First-principles data

## MgCd5S6 in Cm, monoclinic
DFT (PBEsol) results
remark: without LO-TO splitting
highest zone-center phonon: 335 cm⁻¹

## Sc4HfNbCo6 in I4/mmm, tetragonal
DFT (PBEsol) results
remark: without LO-TO splitting
highest zone-center phonon: 284 cm⁻¹

## Ra2SrHf2O7 in I4/mmm, tetragonal, with the lattice vectors of Ba2SrHf2O7
r2SCAN meta-GGA results
remark: without LO-TO splitting
highest zone-center phonon: 794 cm⁻¹

## Zr3RhNi2 in P4/mmm, tetragonal
DFT (PBEsol) results
remark: without LO-TO splitting
highest zone-center phonon: 186 cm⁻¹

## SrPbCdO2ICl in Cm, monoclinic
MACE-MPA-0 (machine-learned potential) results
remark: without LO-TO splitting
highest zone-center phonon: 467 cm⁻¹

## ZnInGe in P4/nmm, tetragonal
DFT (PBEsol) results
remark: without LO-TO splitting
highest zone-center phonon: 163 cm⁻¹

## WIn2SbO8 in Cmmm, orthorhombic
r2SCAN meta-GGA results
remark: without LO-TO splitting
highest zone-center phonon: 809 cm⁻¹

## Pb2HfZrO6 in P1, triclinic, at 1.5 GPa
PET-OMat-S (machine-learned potential) results
remark: without LO-TO splitting
highest zone-center phonon: 765 cm⁻¹

## Ca2SF2 in P-3m1, trigonal
r2SCAN meta-GGA results
remark: without LO-TO splitting
highest zone-center phonon: 330 cm⁻¹

## silver thioaluminate in P3m1, trigonal
r2SCAN+D3(BJ) results
remark: without LO-TO splitting
highest zone-center phonon: 454 cm⁻¹

## wolframite-type gallium orthotantalate in P2/c, monoclinic, under biaxial strain of +1.2% in the (001) plane
MACE-MPA-0+D3(BJ) (machine-learned potential) results
remark: without LO-TO splitting
highest zone-center phonon: 796 cm⁻¹

## NbRh7 in Fm-3m, cubic
HSE06 hybrid DFT results
remark: without LO-TO splitting
highest zone-center phonon: 255 cm⁻¹

## SnGeSe4 in C2/m, monoclinic, under biaxial strain of +0.75% in the (100) plane
PET-OMAD-S+D3(BJ) (machine-learned potential) results
remark: doubtful: it relaxed to a cell whose proportions differ from the given one's by over 8%; without LO-TO splitting
highest zone-center phonon: 247 cm⁻¹

## Ti4N5 in I4/m
GFN1-xTB (tight binding) results
remark: without LO-TO splitting
highest zone-center phonon: 461 cm⁻¹

## K2MgGeSe4 in I-42m, tetragonal
SevenNet-0 (machine-learned potential) results
remark: without LO-TO splitting
highest zone-center phonon: 271 cm⁻¹

## NiCuAg3 in Cm, monoclinic, at 16 GPa
EAM (force field) results
remark: without LO-TO splitting
highest zone-center phonon: 232 cm⁻¹

## Sr3Al2As4 in C2/c, monoclinic, at 0.5 GPa
r2SCAN meta-GGA results
remark: without LO-TO splitting
highest zone-center phonon: 350 cm⁻¹

## MgCdInBi in Pmmm, orthorhombic, uniaxial strain ∥ [001]: -0.8%
DFT (PBEsol) results
remark: without LO-TO splitting
highest zone-center phonon: 176 cm⁻¹

## SrLaPt2P2 in P-3m1, trigonal
r2SCAN meta-GGA results
remark: without LO-TO splitting
highest zone-center phonon: 287 cm⁻¹

## KAuH2 in R-3m, rhombohedral
DFT-LDA results
remark: doubtful: it relaxed to a cell whose proportions differ from the given one's by over 8%; without LO-TO splitting
highest zone-center phonon: 2194 cm⁻¹

## Mo2RhPt in Pmmm, orthorhombic
HSE06 hybrid DFT results
remark: without LO-TO splitting
highest zone-center phonon: 234 cm⁻¹

## Ba2IrZnO6 in Fm-3m, cubic, at 6 GPa
r2SCAN meta-GGA results
remark: not the ground state; without LO-TO splitting
highest zone-center phonon: 767 cm⁻¹

## HfTiMnNi in P4mm, tetragonal, with the lattice vectors of HfTiMnRh
HSE06 hybrid DFT results
remark: without LO-TO splitting
highest zone-center phonon: 300 cm⁻¹

## ZrRuAl2 in F-43m, cubic
PET-MAD-S 1.6 (machine-learned potential) results
remark: without LO-TO splitting
highest zone-center phonon: 330 cm⁻¹

## magnesium indium selenide in I-42m, tetragonal, under biaxial strain of +1.6% in the (110) plane
DFT (PBEsol) results
remark: without LO-TO splitting
highest zone-center phonon: 273 cm⁻¹

## Ta3RuVN5 in P3m1, trigonal
DFT (PBEsol) results
remark: without LO-TO splitting
highest zone-center phonon: 637 cm⁻¹

## Rb2PdAsP in P21/m, monoclinic, under biaxial strain of +2.4% in the (001) plane
DFT (PBEsol) results
remark: without LO-TO splitting
highest zone-center phonon: 400 cm⁻¹

## YAuZn2Ga in I-4m2, tetragonal
r2SCAN meta-GGA results
remark: without LO-TO splitting
highest zone-center phonon: 257 cm⁻¹

## Ta2MoSi6 in C222, orthorhombic
DFT (PBEsol) results
remark: without LO-TO splitting
highest zone-center phonon: 424 cm⁻¹

## epsilon-Ti2N in P42/mnm
HSE06 hybrid DFT results
remark: without LO-TO splitting
highest zone-center phonon: 662 cm⁻¹

## In3ScO6 in R-3, rhombohedral
DFT (PBEsol) results
remark: without LO-TO splitting
highest zone-center phonon: 655 cm⁻¹

## CuHg2GaSe4 in I-4, tetragonal
AM05 results
remark: without LO-TO splitting
highest zone-center phonon: 239 cm⁻¹